When the gas-phase silylation Cu(dmap)2 + SiH4 → Cu(SiH3)(dmap) + Hdmap (Hdmap: 1-dimethylamino-2-propanol, dmap: 1-dimethylamino-2-propoxide) is calculated with transition-state theory with Eckart tunneling on ωB97M-V//ωB97X-D3(BJ) (remark: not checked against measurements), the log₁₀ reaction probability per collision (100 °C, high-pressure limit) is -17.3, the log₁₀ reaction probability per collision (200 °C, high-pressure limit) is -14.5, the log₁₀ reaction probability per collision (300 °C, high-pressure limit) is -12.6 and the log₁₀ reaction probability per collision (400 °C, high-pressure limit) is -11.2.